crystal & space group & system & method & remark & formation energy [eV] \\
\hline
Ga$_3$Al$_2$N$_2$P$_3$ & #8 & neutral missing gallium atom (site 2 of 3), 30-atom supercell, referenced to the pure elements & r2SCAN+rVV10 & - & 4.7 \\
La$_2$AuGa$_7$ & #115 & neutral antisite gallium on the lanthanum sublattice, 30-atom supercell, referenced to the pure elements & DFT-r2SCAN & - & 3.8 \\
K$_3$ReC$_4$N$_4$O$_2$ & #2 & neutral antisite nitrogen on the carbon sublattice (site 1 of 2), 28-atom supercell, referenced to the pure elements & DFT-PBEsol & - & 0.1 \\
HfNi$_2$As$_2$ & #164 & neutral missing hafnium atom, 30-atom supercell, referenced to the pure elements & DFT-PBEsol & - & 3.1 \\
NaHCN$_2$ & #57 & neutral antisite nitrogen on the carbon sublattice, 40-atom supercell, referenced to the pure elements & DFT-r2SCAN & - & 2.5 \\
ZrTa$_2$Al$_4$ & #139 & neutral antisite aluminum on the zirconium sublattice, 28-atom supercell, referenced to the pure elements & DFT-HSE06 & doubtful: it includes the strain energy of another functional's geometry & 3.2 \\
La$_2$RhSi$_3$ & #191 & neutral antisite lanthanum on the rhodium sublattice, 24-atom supercell, referenced to the pure elements & DFT-PBEsol & - & 3.2 \\
ZrTi$_2$PdO & #140 & neutral antisite zirconium on the titanium sublattice, 30-atom supercell, referenced to the pure elements & PET-OMat-S (machine-learned potential) & - & 0.3 \\
Ca$_2$NbNi$_3$As$_4$ & #115 & neutral missing arsenic atom (site 3 of 3), 30-atom supercell, referenced to the pure elements & optPBE-vdW & doubtful: it includes the strain energy of another functional's geometry & 3.4 \\
CaNi$_8$ & #139 & neutral interstitial hydrogen, 27-atom supercell, referenced to the pure elements & r2SCAN+rVV10 & doubtful: it includes the strain energy of another functional's geometry & -0.2 \\
Sr2PdGe2 & C2/m & neutral Sr vacancy (11-fold site), 30-atom cell, from the pure elements & r2SCAN+D3(BJ)-ATM & doubtful: it includes the strain energy of another functional's geometry & 3.8 \\
HfZr$_4$Se$_7$Te$_3$ & #156 & neutral missing selenium atom (site 2 of 7), 45-atom supercell, referenced to the pure elements & r2SCAN+D3(BJ)+SOC & doubtful: it includes the strain energy of another functional's geometry & 4.1 \\
RbScIn$_2$Cl$_6$ & #146 & neutral missing rubidium atom, 40-atom supercell, referenced to the pure elements & DFT (LDA) & doubtful: it includes the strain energy of another functional's geometry & 3.7 \\
Nb3Mo3CN5 & P3m1 & neutral C-on-N antisite (site 5 of 5), 48-atom cell, from the pure elements & DFT-r2SCAN & - & 0.7 \\
Rb$_2$PdH$_6$ & #225 & neutral hydrogen self-interstitial, 36-atom supercell, referenced to the pure elements & r2SCAN+D3(BJ) & - & 0.9 \\
Zn$_2$Cr$_3$AlSe$_8$ & #166 & neutral antisite zinc on the chromium sublattice, 28-atom supercell, referenced to the pure elements & r2SCAN+rVV10 & doubtful: it includes the strain energy of another functional's geometry & 1.7 \\
Ti$_2$W & #164 & neutral missing titanium atom, 27-atom host supercell, Ti-rich regime & DFT-r2SCAN & - & 2.9 \\
La2Ag3InAl4 & P-4m2 & neutral Ag-on-La antisite, 30-atom cell, from the pure elements & TM & doubtful: it includes the strain energy of another functional's geometry & 3.8 \\
Ca$_5$TaN$_4$F$_2$ & #38 & neutral missing calcium atom (4-fold site), 36-atom supercell, referenced to the pure elements & PET-MAD-S 1.6 (machine-learned potential) & - & 0.3 \\
PbSnSe$_2$ & - & neutral antisite lead on the selenium sublattice (next to 3 Pb) in a sheet, 36-atom supercell, referenced to the pure elements & DFT (LDA) & doubtful & 1.0 \\
MgCo & Fd-3m & neutral Mg vacancy, 24-atom cell, Co-rich & DFT (LDA) & doubtful: it includes the strain energy of another functional's geometry & 2.5 \\
CuGaSn2O6 & R3 & neutral Ga-on-Cu antisite, 40-atom cell, from the pure elements & DFT-HSE06 & doubtful: it includes the strain energy of another functional's geometry & -0.7 \\
Zn$_3$Al$_2$S$_5$Se & #146 & neutral antisite aluminum on the zinc sublattice, 33-atom supercell, referenced to the pure elements & DFT-r2SCAN & - & 1.5 \\
Y$_4$In$_2$O & #139 & neutral missing oxygen atom, 35-atom supercell, referenced to the pure elements & SevenNet-l3i5 (machine-learned potential) & - & 6.0 \\
In$_4$NP$_2$As & #6 & neutral antisite arsenic on the nitrogen sublattice, 32-atom supercell, referenced to the pure elements & DFT-HSE06 & doubtful: it includes the strain energy of another functional's geometry & -2.1 \\
LaTaN2O & Pbcm & neutral Ta vacancy, 40-atom cell, from the pure elements & SevenNet-0 (machine-learned potential) & - & 11.2 \\
GeSi$_3$C & #166 & neutral antisite carbon on the germanium sublattice, 40-atom supercell, referenced to the pure elements & MS0 & doubtful: it includes the strain energy of another functional's geometry & 4.7 \\
SrHOI & #186 & neutral iodine self-interstitial, 32-atom supercell, referenced to the pure elements & vdW-DF-C09 & doubtful: it includes the strain energy of another functional's geometry & 1.1 \\
In$_3$Ga$_3$WO$_{12}$ & #146 & neutral antisite gallium on the indium sublattice, 38-atom supercell, referenced to the pure elements & DFT (LDA) & doubtful: it includes the strain energy of another functional's geometry & -0.2 \\
Hf2SnS4Se2 & P3m1 & neutral S vacancy (site 3 of 4), 36-atom cell, from the pure elements & optB88-vdW & doubtful: it includes the strain energy of another functional's geometry & 1.4 \\
PdNi$_2$Se$_2$ & #12 & neutral missing nickel atom, 40-atom supercell, referenced to the pure elements & DFT-HSE06 & doubtful: it includes the strain energy of another functional's geometry & 0.7 \\
SnZnSe$_2$ & #59 & neutral antisite tin on the zinc sublattice, 32-atom supercell, referenced to the pure elements & vdW-DF-cx & doubtful: it includes the strain energy of another functional's geometry & 0.5 \\